Calculated properties

r²SCAN with HSE06 band edges gives the Ba vacancy in Ruddlesden-Popper Ba₂ZrO₄ (I4/mmm) (Δμ at the growth limit of lowest defect ΔH_f) (remark: further charges may be stable) a formation energy with Fermi level at valence band top (charge +2) of 3.68 eV, a formation energy with Fermi level at valence band top (charge 0) of 4.40 eV, a formation energy with Fermi level at valence band top (charge -1) of 4.56 eV and a formation energy with Fermi level at valence band top (charge -2) of 5.62 eV. r²SCAN with HSE06 band edges predicts that a Sr dopant on an Ag site in rhombohedral silver bismuth selenide (R3̄m) (Δμ at the growth limit of lowest defect ΔH_f) (remark: further charges may be stable) has a formation energy with Fermi level at valence band top (charge +1) of 0.12 eV and a formation energy with Fermi level at valence band top (charge 0) of 0.85 eV. r²SCAN with HSE06 band edges gives the Ta vacancy in zinc tantalate (P4₂/mnm) (Δμ at the growth limit of lowest defect ΔH_f) a formation energy with Fermi level at valence band top (charge +3) of 4.40 eV, a formation energy with Fermi level at valence band top (charge +2) of 5.88 eV, a formation energy with Fermi level at valence band top (charge 0) of 7.35 eV, a formation energy with Fermi level at valence band top (charge -1) of 8.91 eV, a formation energy with Fermi level at valence band top (charge -2) of 10.53 eV and a formation energy with Fermi level at valence band top (charge -3) of 12.32 eV. r²SCAN with HSE06 band edges gives Ta vacancy in Sr2InTaO6 (C2/m) (in the growth that favours it most) (remark: further charges may be stable) a formation energy with Fermi level at valence band top (charge -3) of 13.13 eV, a formation energy with Fermi level at valence band top (charge -4) of 15.37 eV and a formation energy with Fermi level at valence band top (charge -5) of 17.78 eV.